r2SCAN meta-GGA predicts that ordered Sn₀.₈₇₅Ge₀.₁₂₅O₂ (Immm, No. 71) has a volume per atom of 11.7 A^3/atom.
HSE06 hybrid DFT predicts that a random alloy of Ba5NbTa3O15 (P-3m1) has a computed SOC-corrected band gap of 4.28 eV, a computed minimum vertical gap between the valence and conduction bands of 4.38 eV, a computed bowing constant of the band gap of 0.64 eV and an optical bowing coefficient including spin–orbit interaction of 0.42 eV.
r2SCAN+rVV10 with HSE06 band edges predicts that La-site Fe (Fe_La) in SrLaAgSe₂S (Cmcm, No. 63) has a no. of unpaired e⁻ (charge +1) of 4, a no. of unpaired e⁻ (charge 0) of 5, a no. of unpaired e⁻ (charge -1) of 4 and a no. of unpaired e⁻ (charge -2) of 3.
r2SCAN meta-GGA gives the Y₄Hf₃O₁₂ (112) surface (P1̄, No. 2) (O-terminated, with O and 4 O beneath) an occupied surface-state level above the bulk VBM of 0.33 eV, an unoccupied surface-state depth (Ec − Ess) of 0.18 eV and an average surface stress (fxx + fyy)/2 (positive in tension) of 3.0 N/m.
r2SCAN meta-GGA predicts that the Zr₂Pd₂Au (100) surface (Cmcm, No. 63) (terminated by a half-occupied layer of Au, with Zr beneath) has an average surface stress (fxx + fyy)/2 (positive in tension) of 1.8 N/m.
r2SCAN meta-GGA gives the KMnO₄ (100) surface (Pnma, No. 62) (KO-terminated, with O beneath) an occupied surface-state level above the bulk VBM of 0.14 eV and an average surface stress (fxx + fyy)/2 (positive in tension) of 0.1 N/m.
r2SCAN with HSE06 band edges predicts that O-site Cl (Cl_O) in Sn₃O₄ (P4₂/mbc, No. 135) (8g (0.33, 0.83, 0.25), in the defect's most favourable growth limit) (remark: further charges may be stable) has a formation energy with the Fermi level at midgap of 1.42 eV.
r2SCAN+rVV10 predicts that the (10-1) surface of NdSBr (P21/c) (ending in Br over Nd) (remark: 4f levels left out) has an average surface stress (fxx + fyy)/2 (positive in tension) of 0.4 N/m.
r2SCAN with HSE06 band edges predicts that Sb-site Mo (Mo_Sb) in SbO₂F (Cc, No. 9) (remark: further charges may be stable) has a no. of unpaired e⁻ (charge +1) of 0.00 and a no. of unpaired e⁻ (charge 0) of 1.
r2SCAN with HSE06 band edges gives a B vacancy (V_B) in Tb₃WO₆(BO₃) (P6₃, No. 173) (at the allowed chemical potentials that minimize its formation energy) (remark: further charges may be stable) a defect formation energy of the +3 charge state for EF at the valence band edge of -1.11 eV, a defect formation energy of the +2 charge state for EF at the valence band edge of -0.29 eV, a defect formation energy of the +1 charge state for EF at the valence band edge of 0.91 eV, a defect formation energy of the 0 charge state for EF at the valence band edge of 3.52 eV, a defect formation energy of the -1 charge state for EF at the valence band edge of 5.60 eV and a defect formation energy of the -2 charge state for EF at the valence band edge of 8.36 eV.
HSE06 hybrid DFT gives a Sn-on-Be antisite (Sn_Be) in Ag₂BeSnS₄ (I4̄, No. 82) (remark: further charges may be stable) an ε(0/2+) − Ev of 1.27 eV and an Ec − ε(0/2+) of 0.81 eV.
r2SCAN+rVV10 gives the AlCl₃ (110) surface (C2/m, No. 12) (Cl-terminated, with Cl and Al beneath) a displacement of surface chlorine atoms away from the middle of the slab of 0.53 angstrom.
HSE06 hybrid DFT predicts that the ordered CdSn₀.₅Si₀.₅P₂ (101) surface (I4̄, No. 82) (terminated by a half-occupied layer of P, with Cd, P and Sn beneath, from the bulk band edges) has a conduction band minimum below the vacuum level of 3.24 eV.
r2SCAN with HSE06 band edges gives interstitial H in FeSi2 (Cmce) (in the growth that favours it most) a defect formation energy of the +1 charge state for EF at the valence band edge of 0.38 eV, a defect formation energy of the 0 charge state for EF at the valence band edge of 1.88 eV and a defect formation energy of the -1 charge state for EF at the valence band edge of 3.65 eV.
HSE06 hybrid DFT predicts that B interstitial migration in rutile TiO₂ (q=+3) (remark: this method missed its lab check) has a migration barrier along [0 0 1] of 0.72 eV.
r2SCAN meta-GGA gives Si on Y's site next to Zr on Y's site in cubic Y2O3 (Ia-3) an Eb for (Si_Y-Zr_Y)••• from Si_Y•• + Zr_Y• (positive if bound) of -0.25 eV, an Eb for (Si_Y-Zr_Y)•• from Si_Y• + Zr_Y• (positive if bound) of -0.07 eV, an Eb for (Si_Y-Zr_Y)× from Si_Y′ + Zr_Y• (positive if bound) of 0.57 eV, an Eb for (Si_Y-Zr_Y)′ from Si_Y′ + Zr_Y× (positive if bound) of 0.59 eV and an Eb for (Si_Y-Zr_Y)′′ from Si_Y′ + Zr_Y′ (positive if bound) of 0.48 eV.